Computed values

crystal  symmetry  case  method  E$_{vac}$ − E$_{VBM}$ [eV]
zinc-blende Si$_{0.5}$Ge$_{0.5}$  F$\bar{4}$3m  (110) facet, H-terminated 5.9 Å slab  HSE06@PBE  5.07